{"formula": "A15 Nb", "xc": "r2SCAN meta-GGA", "bulk modulus [GPa]": 171, "lab value": "Nb (bcc, Im-3m): bulk modulus = 168 GPa (293 K, adiabatic)"}
{"formula": "Ti4RuCo4Ni", "sg": "P4/mmm", "xc": "PET-OMat-S (machine-learned potential)", "bulk modulus [GPa]": 170}
{"formula": "monoclinic CuAl4Sb4Te", "sg": "Cm, #8", "xc": "PET-OMAD-S (machine-learned potential)", "bulk modulus [GPa]": 51}
{"formula": "rhombohedral Sc4IrCoAu2", "sg": "R-3m, #166", "xc": "MACE-MPA-0 (machine-learned potential)", "bulk modulus [GPa]": 112}